Computed values

| Compound | Symmetry | Case | Functional | Remark | Result |
|---|---|---|---|---|---|
| cubic TaFe intermetallic | Pm-3m | - | EAM (force field) | - | energy of mixing from Ta and Fe in the Im-3m structure -425.7 meV/atom |
| trigonal TiSiC2 | P3m1 | (11-20) surface, 8.1 Å thick layer | DFT-PBEsol | - | calculated band gap 0.98 eV |
| InGaSe2 | - | sheet | revTPSS | doubtful: it includes the strain energy of another functional's geometry | formation energy -0.52 eV per atom |
| NbMoS2Se2 | P3m1 | I substituting for S (next to 3 Mo), under -0.8% of biaxial strain in the (0001) plane, 1 in 8 | PBE+D3(BJ) | - | substitution energy 0.88 eV |
| GaAl4PAs4 | R3m | - | PBE0 | - | calculated widest gap near the Fermi level 2.630 eV; calculated gap between filled and empty levels 2.630 eV |
| HfZrN | Pmn21 | - | DFT-r2SCAN | - | density of states within about 0.4 eV of the Fermi level 0.412 states/eV per atom |
| olivine-type Mn2SiS4 | Pnma | Sb at the Si position, 1/4 substitution | DFT-PBE | not the ground state; doubtful: the moment doesn't fit the electron count, so bands are partly filled on this k-mesh | net spin moment of the cell 38.77 μB; largest spin moment on one atom 4.542 μB |
| Ba2Sn5Ge | Amm2 | - | DFT (LDA) | - | mean distance from Ge to its 10 nearest neighbours 3.247 Å |